First-principles data

When an O atom (neighbours Zn at 1.96 Å (which has 5 O), In at 2.12 Å (6 O), In at 2.17 Å (6 O), In at 2.42 Å (6 O)) in amorphous indium zinc oxide with an atomic In:Zn ratio of 2:1 (sample 8, generated by quenching, no defect introduced) is calculated with LAK ΔSCF on r²SCAN geometries (remark: not checked against measurements; a learned potential made the glass), the E_B(O 1s) − ⟨E_B(O 1s, defect-free film)⟩ is -0.49 eV. We ran HSE06 ΔSCF on an O atom (bonded to 1 H at 0.97 Å and 3 Hf at 2.19 to 2.37 Å; bonded to the added H; 1.1 Å into the amorphous HfO2 from the SiO2/HfO2 interface nearest the channel's lower face) at interstitial H (charge +1; 1.2 Å into the amorphous HfO2 from the SiO2/HfO2 interface nearest the channel's lower face) in a stack of HfO₂/SiO₂/Si(110) (remark: atoms' shifts narrowly missed their lab check; one small model of the interface; includes this model's interface dipole) and found that its E_B(O 1s) − mean E_B(O 1s, interior of defect-free a-SiO₂ on the upper channel face) is 1.10 eV. We ran PBEsol ΔSCF on HSE06 geometries on an O atom (bonded to 1 Zn at 1.90 Å and 2 In at 1.99 to 2.08 Å; 2.9 Å from the defect's centre; 1.5 Å into the amorphous In3GaZn2O8 from the interface) at an O vacancy with added 2 H (charge +4; 2.3 Å into the amorphous In3GaZn2O8 from the interface) in a stack of a-Al₂O₃/a-In₃GaZn₂O₈ stack (remark: atoms' shifts narrowly missed their lab check; one small model of the interface; includes a wider rearrangement of the stack; an unsure alignment; the passivant doesn't stay bonded at the defect; the defect has rebonded away from its first site) and found that its O 1s CLS vs. mean BE inside defect-free a-In₃GaZn₂O₈ is -0.06 eV, its O 1s core-level shift in the initial-state approximation, relative to the average for atoms inside the amorphous In₃GaZn₂O₈ in the absence of the defect is -0.18 eV and its core-hole relaxation contribution to the O 1s chemical shift vs. the defect-free a-In₃GaZn₂O₈ interior average is 0.12 eV. When an O atom (neighbours Zn at 1.96 Å (which has 4 O), Zn at 2.02 Å (3 O), Zn at 2.09 Å (4 O), In at 2.23 Å (6 O); 2.58 Å from the defect) at interstitial H (charge -1; as H on metal; nearest metals Zn at 1.6 Å, Zn at 1.7 Å, Zn at 2.7 Å, In at 2.9 Å and Zn at 3.2 Å) in amorphous indium zinc oxide with an atomic In:Zn ratio of 1:3 is calculated with r²SCAN ΔSCF (remark: not checked against measurements; a learned potential made the glass; usually not the lowest form at this charge; includes a lasting rearrangement of the glass; without the cell's charged background, about 0.2 eV higher per unit of positive charge), the E_B(O 1s) − ⟨E_B(O 1s, defect-free film)⟩ is -0.33 eV. We ran HSE06 ΔSCF on an O atom (bonded to 2 Al at 1.78 to 1.83 Å and 1 Ga at 2.17 Å; 2.5 Å from the defect's centre; 0.9 Å into the amorphous Al2O3 from the interface) at an O vacancy (charge 0; 1.0 Å into the amorphous Al2O3 from the interface) in a stack of Al₂O₃ (amorphous) on Ga₂O₃(2̄01) (β phase) (remark: atoms' shifts narrowly missed their lab check; one small model of the interface; the glass has partly ordered; includes this model's interface dipole) and found that its O 1s binding-energy shift (ΔE_B) with respect to the average line in the β-Ga₂O₃ without the defect is -0.36 eV. When Y on Hf's site next to a vacancy of O in monoclinic HfO2 (space group P21/c) (charge -1, on the O site with 3 Hf at 2.04 to 2.14 Å, atom: O with 2 Hf at 1.99 to 2.09 Å and 1 Y at 2.16 Å, 2.2 Å from the defect) is calculated with HSE06 ΔSCF on r²SCAN geometries (remark: such values missed their lab check), the O 1s BE shift referenced to the same crystallographic site in the pristine host is -0.62 eV and the ΔE_B(O 1s) relative to the perfect-crystal O site average is -0.88 eV. When an O atom (bonded to 1 Zr at 1.90 Å and 1 Hf at 1.96 Å with an angle of 155°; 3.6 Å from the defect's centre; 1.3 Å into the amorphous Hf0.5Zr0.5O2 from the interface) at an O vacancy (charge 0; 2.7 Å into the amorphous Hf0.5Zr0.5O2 from the interface) in a stack of a-Hf₀.₅Zr₀.₅O₂/a-SiO₂ stack is calculated with PBEsol ΔSCF on HSE06 geometries (remark: atoms' shifts narrowly missed their lab check; one small model of the interface), the O 1s core-level shift relative to the same atom in the defect-free structure is 0.20 eV, the O 1s core-level shift in the initial-state approximation, with respect to the same atom in the absence of the defect is 0.19 eV and the final-state term of ΔE_B(O 1s) relative to the same atom in the defect-free model is 0.01 eV. We ran PBEsol ΔSCF on HSE06 geometries on an O atom (bonded to 2 Si at 1.56 to 1.66 Å with an angle of 168°; 2.4 Å from the defect's centre; 3.2 Å into the amorphous SiO2 from the interface at the Ga face (0001) of GaN) at an O vacancy (charge +2; 2.5 Å into the amorphous SiO2 from the interface at the Ga face (0001) of GaN) in a stack of SiO2 on the polar faces of GaN (remark: atoms' shifts narrowly missed their lab check; one small model of the interface; a bond of the stack has broken; this charge may be bound only by the small cell) and found that its O 1s CLS vs. mean BE inside defect-free a-SiO₂ is 1.93 eV, its O 1s core-level shift in the initial-state approximation, relative to the average for atoms inside the amorphous SiO₂ in the absence of the defect is 2.24 eV and its core-hole relaxation contribution to the O 1s chemical shift vs. the defect-free a-SiO₂ interior average is -0.31 eV. When an O atom (neighbours Ga at 1.83 Å (which has 5 O), Ga at 1.90 Å (4 O), Zn at 1.99 Å (4 O); 1.79 Å from the defect) at an O vacancy with one H 3.9 Å away (charge -1; as H on metal; the missing O was bonded to 2 Ga and 2 Zn; the metals nearest to the vacant site are Ga at 1.4 Å, Ga at 1.7 Å, Ga at 2.1 Å, Ga at 3.0 Å and Ga at 3.6 Å) in amorphous gallium zinc oxide with an atomic Ga:Zn ratio of 5:1 is calculated with LAK ΔSCF on r²SCAN geometries (remark: not checked against measurements; a learned potential made the glass; metals trap two of the electrons; without the cell's charged background, about 0.2 eV higher per unit of positive charge), the E_B(O 1s) − ⟨E_B(O 1s, defect-free film)⟩ is -1.19 eV. We ran PBEsol ΔSCF on HSE06 geometries on an O atom (bonded to 1 H at 0.96 Å, 1 Zn at 1.99 Å, 1 In at 2.17 Å and 1 Hf at 2.36 Å; bonded to the added H; 0.1 Å into the amorphous InGa3Zn2O8 from the interface) at a Ga vacancy with added 2 H (charge +2; spin moment 1 μB; 2.3 Å into the amorphous InGa3Zn2O8 from the interface) in a stack of amorphous HfO2 on amorphous InGa3Zn2O8 (remark: atoms' shifts narrowly missed their lab check; one small model of the interface; the mean of any spin-split line; includes a wider rearrangement of the stack; an unsure alignment; atoms move off their sites; the passivant doesn't stay bonded at the defect) and found that its O 1s CLS vs. mean BE inside defect-free a-InGa₃Zn₂O₈ is 1.48 eV. We ran r²SCAN ΔSCF on HSE06 geometries on an O atom (bonded to 2 Si at 1.61 to 1.62 Å with an angle of 136°; 3.6 Å from the defect's centre; 0.3 Å into the Si from the interface) at B on Si's site with added H (charge 0; 3.5 Å into the Si from the interface) in a stack of SiO₂-on-silicon system with (001) substrate orientation (remark: atoms' shifts narrowly missed their lab check; one small model of the interface) and found that its O 1s core-level shift relative to the same atom in the defect-free structure is 0.09 eV. We ran PBEsol ΔSCF on r²SCAN+rVV10 geometries on an O atom (bonded to H and C, and to Pt of the surface) of intact adsorbed EtOH on bare Pt(111) (coverage 0.94 per nm²) (remark: not checked against measurements) and found that its core-level O 1s binding-energy shift (relative to O bonded to H and C in gaseous EtOH, after adding the adsorbate-free surface's work function) is -0.75 eV.